Computed values

compound & space group & system & functional & remark & result \\
\hline
second transition state in the aqueous cleavage of the Si-N bond of Si(NH2)2F-NHSiH3 (a cluster model of silicon nitride) by acid hydrolysis with H3O⁺ & - & 3 further explicit waters, etchant at 1 mol/L, associative path; at this point: H transfer & B3LYP-D4/C-PCM & - & distance between the central Si and the leaving N 1.752 Å; magnitude of the imaginary vibrational frequency 478 1/cm \\
monoclinic ZrO$_2$ & - & $\mathrm{Mg_{Zr}}$, charge -1, spin 1/2, about C1 symmetry, nucleus: O with 2 Zr at 1.97 to 2.09 Å and 1 Mg at 2.02 Å, 2.81 Å from the atom with the most spin & DD-PBE0 on HSE06 geometries & this charge is never the stable one & ¹⁷O Fermi contact term -3.50 MHz; ¹⁷O dipolar hyperfine coupling T (A∥ = a$_{iso}$ + 2T) -3.24 MHz; C$_Q$(¹⁷O) 0.80 MHz; integrated spin magnetization in the atom's Voronoi volume 0.017 electrons \\
amorphous In-Zn mixed oxide with a molar In-to-Zn ratio of 2:1 & - & O atom (bonded to 2 In and 1 Zn; 3.34 Å from the defect) at an O vacancy holding two H (charge +2; as one H on metal and a hydroxyl; the missing O was bonded to 4 In; nearest metals In at 2.1 Å, In at 2.2 Å, In at 2.7 Å, In at 3.1 Å and In at 3.5 Å) & HSE06 on r²SCAN geometries & such values missed their lab check; a learned potential made the glass & C_Q(¹⁷O) 5.40 MHz \\
surface reaction H$_2$(ad) → 2 H(ad) on Mo(110) with coadsorbed N(CH$_3$)$_2$ (4.5 nm⁻²) & - & lateral cell area: 1.12 nm² & rev-vdW-DF2 & this method missed its lab check on clean surfaces' barriers; the layer rearranges into a higher form than its reference, and a lower one may exist; no saddle, as the path falls straight to the products & proposed-path E$_{max}$ relative to infinitely separated product adsorbates 1.40 eV; E$_{max}$(proposed path) − E(gas-phase reactant) -0.02 eV \\
hydroxylated (101) face of α-cristobalite SiO$_2$ with 4.9 OH nm⁻² present as single silanols & - & band of the bend of OH bonded to Si (the highest in wavenumber of 3 such; one mode per cell) at the reacting site after the step Mo(CO)6 → Mo(CO)5* + CO, A$_{cell}$ = 1.6 nm² & GGA-PBEsol & not checked against measurements; the product may have lower forms; rough, from few k-points & in-plane infrared intensity I$_x$ + I$_y$ per cell 150 km/mol \\
Ca$_2$Rh$_5$B$_4$ & Fmmm & r²SCAN geometry, a < b < c setting & r²SCAN + Boltzmann transport with a constant mean free path & this method missed its lab check & normal Hall coefficient at 295 K (low field along a, negative for n-type conduction) 1.78 ×10⁻¹⁰ m³/C; initial slope dρ_H/dB of the ordinary Hall resistivity for B ∥ b at 295 K (negative if electron-like) 6.50 ×10⁻¹⁰ m³/C; low-field ordinary R$_H$ (295 K, H ∥ c) 6.49 ×10⁻¹⁰ m³/C; ordinary Hall effect (OHE) coefficient averaged over orientations at 295 K (weak field, negative for electrons) 4.92 ×10⁻¹⁰ m³/C \\
baddeleyite-type HfO$_2$ & - & $\mathrm{Li_{Hf}}$, total spin moment of 1 μB in the -2 charge state and 0 μB in the -3 charge state & HISS & one charge is never the lowest (negative U) & mass-weighted structural difference ΔQ = (Σ m$_i$ ΔR_i²)^½ between charge states -2 and -3 3.13 amu^½ Å; maximum atomic displacement between charge states -2 and -3 0.31 Å \\
SiCl$_2$CH$_2$CHCH$_2$/RhSi(011) (MnP-type, Si-terminated, axes b < a < c) & - & - & r²SCAN+rVV10//rev-vdW-DF2 & the same calculation in rev-vdW-DF2 missed its lab check; some starts fell apart, so it may be short-lived & E$_{form}$ using CH$_4$, SiH$_4$, HCl and H$_2$ gases as references -0.55 eV \\
Hf$_2$InC MAX phase & P6$_3$/mmc & - & r²SCAN + Boltzmann transport with electron-phonon scattering & this method missed its lab check & a-axis phonon-limited resistivity at 295 K 9.02 uOhm cm; c-axis phonon-limited resistivity at 295 K 44.1 uOhm cm; electron-phonon resistivity ρ$_e$-ph at 295 K (inverse of the orientationally averaged conductivity) 12.3 uOhm cm; electron mean free path λ at 295 K, from the ρλ product and the phonon-limited resistivity 16.2 nm \\
perovskite CaTiO3 with 1 Mg for Ti and 2 La for Ca in 8 formula units & - & lowest arrangement found, stress-free, space group P1, pseudocubic axes a ≤ b ≤ c & DFT-LDA & the same calculation in r2SCAN+rVV10 missed its lab check; the perovskite cell's tilts and polarity may come from its cation order; functionals disagree on how polar it is; the cell is polar, so this may be a frozen ferroelectric's response & soft-mode frequency (E ∥ a) 95 1/cm; ω$_{soft}$ (E ∥ b) 86 1/cm; ω$_{soft}$ (E ∥ c) 142 1/cm; soft-mode share of the a-axis lattice permittivity 0.11; soft-mode share of the b-axis lattice permittivity 0.35; fractional soft-mode contribution to ε$_{ion}$ along c 0.25 \\
W⁻ production from gas-phase WS by electron attachment with S atom loss & - & - & B2GP-PLYP-D3(BJ)//ωB97X-D3(BJ) & not checked against measurements; includes a large, rough spin-orbit shift; a ground state's spin is unsure; spin-contaminated & thermochemical threshold at 0 K 4.35 eV \\
SiOCH(CH2N(CH3)2)(CH3) adsorbed on Ni/Si-terminated NiSi(111) precovered with 7.8 O per nm² & - & lateral cell area: 1.16 nm² & optB88-vdW//rev-vdW-DF2 & the same calculation in rev-vdW-DF2 missed its lab check on clean surfaces; the surface itself rearranges; the layer rearranges into a lower form than its reference; the search may have missed a lower arrangement of the layer & formation energy w.r.t. CH$_4$(g), NH$_3$(g), H$_2$O(g), SiH$_4$(g) and H$_2$(g) 2.03 eV; shift in adsorption energy vs. the clean surface (positive if weaker) 0.10 eV \\